{"formula": "methylated a-SiO2 (SiOCH model) with 2.8 Si-CH3 and 1.4 OH per nm²", "case": "reaction CH3O3S* + H2 → MeSO3H + H* at a full inhibitor layer of methanesulfonic acid (bound by MeSO3H + OH* → CH3SO3* + H2O; 0.7 per nm²), surface cell area 1.45 nm²", "xc": "r2SCAN+rVV10", "remark": "one patch of a glass that a learned potential made; the slab may have a lower form", "d_TS(H–O) of the bond formed in the reaction [angstrom]": 1.03, "d_TS(H–Si) of the bond formed in the reaction [angstrom]": 1.53, "H-H separation in the transition state, bond broken in the reaction [angstrom]": 1.28, "O–Si separation at the saddle point for the bond that breaks [angstrom]": 2.01, "lower limit on the imaginary-mode wavenumber at the TS [cm^-1]": 67, "ZPE correction to E_TS (reference: separated reactants) [eV]": 0.21}
{"formula": "4H-SiC", "sg": "P63mc", "case": "vacancy of Si, 4H polytype, charge -2, spin 1, on the quasi-cubic site of Si, about Cs symmetry, nucleus: Si with 4 C at 1.82 to 1.90 Å, 4.89 Å from the atom with the most spin, mean of 2 alike", "xc": "r2SCAN on HSE06 geometries", "remark": "not fully relaxed; the isotropic part lacks core polarization", "²⁹Si isotropic hyperfine coupling constant [MHz]": 10.6, "axial spin-dipolar term b of the ²⁹Si A-tensor (A∥ = a_iso + 2b) [MHz]": -0.27}